Computed values

Task: estimate the HSE06 fit to orders, Monte Carlo result for BaTcO3 [Pm-3m, cubic] (transition: Néel).
Answer: Néel point from a fit to magnetic orders with the HSE06 hybrid functional 861 K

Task: estimate the r2SCAN+rVV10 result for AgHg2FeTe4 [I-42m].
Answer: energy relative to competing phases 51 meV atom⁻¹